First-principles data

DFT (r2SCAN) gives YMn6GaGe5 (P-6m2) a largest spin moment within a sphere of 3.26 μB and a best other order less best altermagnet of -48 meV per magnetic atom. r²SCAN+U+rVV10 gives K3Co2Cl8 (P-1) a largest spin moment within a sphere of 2.71 μB. r²SCAN+U gives clinoatacamite Cu2O3H3Cl a largest spin moment within a sphere of 0.73 μB, a mean spin splitting in the top 1 eV of filled states of 0.031 eV and a mean spin splitting in the bottom 1 eV of empty states of 0.016 eV. r²SCAN+rVV10 gives monoclinic potassium lithium neptunium sulfide K2LiNp2S6 (C2/m) a largest spin moment within a sphere of 2.64 μB. DFT (r2SCAN) predicts that trigonal HfFe8Al3 intermetallic (P3m1) has a largest spin moment within a sphere of 2.48 μB. DFT (r2SCAN) gives tetragonal barium manganese iridium phosphide BaMnIrP2 (I-4m2) a largest spin moment within a sphere of 2.97 μB. r²SCAN+U gives trigonal aluminum vanadium tungsten oxide AlVWO6 (P-31c) a largest spin moment within a sphere of 1.59 μB, a mean spin splitting in the top 1 eV of filled states of 0.007 eV, a mean spin splitting in the bottom 1 eV of empty states of 0.024 eV and a best other order less best altermagnet of 0.1 meV per magnetic atom. DFT (r2SCAN) gives orthorhombic Sc5TiZn6 intermetallic (Cmmm) a largest spin moment within a sphere of 1.13 μB.